Simulation summary

Within HSE06 hybrid DFT, the (101̄0) CoIn₆Bi₂ surface (space group #189) (film thickness 20.7 Å) is found to have a calculated bandgap of 0.00 eV.
Within AM05, the (110) Sr₃Cu₂In₄ surface (space group #12) (film thickness 4.3 Å) is found to have a calculated bandgap of 0.00 eV.